compound & space group & case & method & remark & result \\
\hline
wet-etch reaction in which aqueous OH⁻ breaks the Si-Si bond of silicon modeled as a SiH$_{2}$(SiH$_{3}$)-SiH$_{3}$ cluster & - & 1 further explicit water, etchant at 1 mol/L, associative path & ωB97M-V/SMD//B3LYP-D4 & this method missed its lab check; with so few waters the separated reactants lie too high, so the etchant seems too reactive & G$_{rel}$ of the reactant complex (RC) at 25 °C, with the infinitely separated reactants set to zero 25.9 kJ mol⁻¹; free-energy difference at 25 °C (first intermediate, an adduct, minus separated reactants) 5.2 kJ mol⁻¹; G$_{rel}$ of the second TS (Si–Si bond rupture, 25 °C, zero at the isolated reactants) 10.8 kJ mol⁻¹; Gibbs free energy change at 25 °C from the separated reactants to the second intermediate, with the bond broken and a new group bonded to the central atom 4.0 kJ mol⁻¹; ΔG(TS3, H transfer) vs. separated reactants at 25 °C 5.3 kJ mol⁻¹; ΔG of the product complex vs. separated reactants (25 °C) -80.8 kJ mol⁻¹ \\
bare C54-TiSi2(001) & - & surface Si atom (bonded to 4 Ti and Si, and to Ti of the adsorbate; 0.1 Å above the adsorbate-free surface's top heavy atom) beside reacted TiCp(NMe2)3 (split into C6H18N3Ti (on Si and Ti) and C5H5 (on Ti)), coverage 0.64 per nm² & r²SCAN on r²SCAN+rVV10 geometries & the thin slab distorts; the surface is metastable, as it has a lower form; other products may be lower & atoms-in-molecules (AIM) charge on Si in the ground state -0.72 e; Bader atomic charge q(Si) in the core-hole final state, hole charge counted -1.13 e \\
Ag & Fm$\bar{3}$m, cubic & hydrogen interstitial at an edge dislocation with Burgers vector b = 1/2⟨110⟩, 1/2⟨110⟩(111) slip system, dislocation line along ⟨112⟩, one defect every 9.9 Å along the dislocation & PBEsol & the same calculation in r2SCAN missed its lab check & E$_{b}$ to the dislocation, positive if attractive 0.09 eV \\
a free-standing (011) film of 8 cation layers cut from polar orthorhombic (Pca21) ZrO2 & - & polar axis c, with 3 × (O replaced by NH) on each face per 38 Å² cell & HSE06 on r²SCAN+rVV10 geometries & not checked against measurements; sensitive to the arrangement of H; the k-mesh can miss a band edge & E$_{vac}$ − E$_{CBM}$(bulk) at the positive polar face 0.18 eV; depth of the bulk conduction band minimum below the vacuum level of the negative polar face 0.69 eV \\
elementary step Si$_{2}$Cl$_{6}$* + * → SiCl$_{2}$SiCl$_{3}$* + Cl* on Mo$_{5}$Si$_{3}$(110) with Si termination & - & - & rev-vdW-DF2 & this method missed its lab check & activation energy from the adsorbed reactant 0.25 eV; saddle-point energy with respect to the gaseous reactant -0.27 eV \\
rutile O$_{2}$Ti & P4$_{2}$/mnm, tetragonal & F$_\text{O}$, spin magnetic moments of 0 and 1 μB in charge states +1 and 0, respectively & HSE06 & depends on the cell's size; the host also self-traps holes; such barriers missed their lab check, and real ones can be far lower & E$_{b}$,p (classical, CC diagram, q = 0 before capture) 1.38 eV \\
sinoite (N$_{2}$OSi$_{2}$) & - & (V$_\text{O}$–Al$_\text{Si}$) defect complex, charge -1, C1 symmetry, atom: the defect's Al, with 3 N as neighbours & r2SCAN & - & largest eigenvalue of the on-site force-constant matrix (all other atoms held fixed) 23.2 eV/Å²; self-force constant along the middle principal axis with the rest of the lattice frozen 20.9 eV/Å²; smallest eigenvalue of the on-site force-constant matrix with all other atoms held fixed 15.2 eV/Å² \\
a free-standing (011) film of 5 cation layers cut from polar orthorhombic (Pmn21) HfO2 & - & indexed on a 3.4 × 5.1 × 3.8 Å cell, with 1 HF taken up on each face per 43 Å² cell, faces named by its polarization as cut & PBEsol on r²SCAN+rVV10 geometries & not checked against measurements & total energy of the corresponding bulk phase relative to the bulk m-phase (P21/c) 115.1 meV per cation \\